Crystal & Space group & Functional & Calculated E_gap [eV] \\
\hline
Li2SnO3 (lithium tin oxide) & No. 65 & TASK & 4.15 \\
YAgPb2S4 (yttrium silver lead sulfide) & No. 10 & HSE06 & 1.70 \\